| formula | space group | system | method | remark | result |
|---|---|---|---|---|---|
| Ge₄SSeTe₂ | Cm, No. 8 | - | PBEsol | - | computed band gap 0.1 eV |
| ZrCuSi₂ | P4/nmm, No. 129 | Al(Si) defect (8-fold site), sublattice concentration 1/16 | MACE-MPA-0 (machine-learned potential) | - | substitution energy 0.6 eV |
| Co₅NiCu₂ | P2/m, No. 10 | - | LDA | - | mean density of states in a window of roughly ±0.4 eV centred on EF 1.116 states/eV per atom; spin polarization ratio near the Fermi energy -53.84 %; highest spin moment of any atom 1.593 μ_B |
| In₂Ga₂AlAs₅ | R3m, No. 160 | (112̄0) facet, film thickness 4.1 Å | PBEsol | - | VBM depth below vacuum 5.3 eV |
| MgMnGe | P4/nmm, No. 129 | (001) facet, film thickness 19.3 Å | PBE | - | net spin moment 0.7 Bohr magnetons per atom |
| zirconium titanate | C2/m, No. 12 | (100) facet, film thickness 10.1 Å | PBEsol | - | mean nearest-neighbor separation 1.963 Å; vertical distance between the film's topmost and bottommost nuclei 9.017 Å; shortest interatomic distance 1.902 Å |
| Sb₂SSeTe | P2₁/m, No. 11 | (010) facet, film thickness 8.1 Å | HSEsol | - | computed minimum direct band gap 1.942 eV |
| Ba₂ZrHfO₆ | P4/mmm, No. 123 | - | SevenNet-l3i5 (machine-learned potential) | - | cell volume per atom 15 Å3/atom |
| MoSi2-type TaNi₂ | - | (001) facet, film thickness 15.6 Å | PBE | - | mean density of states in a window of roughly ±0.2 eV centred on EF 0.563 states/eV per atom |
| Ge₂Si₃C₃Sn₂ | R3m, No. 160 | (112̄0) facet, film thickness 3.6 Å | PET-OMAD-S (machine-learned potential) | - | γ_surf 0.9 J/m2 |
| LiZrNbCu | Pmm2, No. 25 | (010) facet, film thickness 6.5 Å | PBE | - | E_vac − EF 3.9 eV |
| zinc-blende tin carbide | - | (110) facet, 3.6-Å-thick slab passivated with hydrogen | PBE+D3 | - | conduction band minimum below the vacuum level 2.0 eV |
| tetragonal silver gallium sulfide | - | neutral V(Ag) defect, 32-atom supercell | PBEsol+D3(BJ) | doubtful | total spin magnetic moment of the cell 0.301 μ_B; highest spin moment of any atom 0.024 μ_B |
| ZrTiN2 | P4/mmm | neutral Zr vacancy, under +1.5% of biaxial strain in the (001) plane, 32-atom cell | r²SCAN | - | mean density of states in a window of roughly ±0.4 eV centred on EF 0.379 states/eV per atom |
| InGa₂PAs₂ | I4̄m2, No. 119 | (100) facet, film thickness 8.1 Å | PBE | - | conduction band minimum below the vacuum level 4.0 eV |
| LiAlNi₄Se₈ | I4̄m2, No. 119 | neutral V(Se) defect (next to 1 Al and 3 Ni), 28-atom supercell | r²SCAN | - | mean density of states in a window of roughly ±0.4 eV centred on EF 0.613 states/eV per atom |